OFR2 predicts that La2Ir2RhHg in C2/m, monoclinic (remark: doubtful: it includes the strain energy of another functional's geometry) has a ΔH_mix relative to La2Rh3Hg (R-3m) and La2Ir3Hg (R-3m) of -3.503 meV atom⁻¹.